| crystal | system | method | remark | length of the new C-O bond in the product [Å] |
|---|---|---|---|---|
| bare amorphous HfO2 | reaction Ru(dmbd)(CO)3 → RuC9H10O3* (in which its C bonds to the surface's O; Ru(dmbd)(CO)3 = tricarbonyl(2,3-dimethylbutadiene)ruthenium), 1.19 nm² cell | r2SCAN+rVV10 | one patch of a glass that a learned potential made | 1.32 |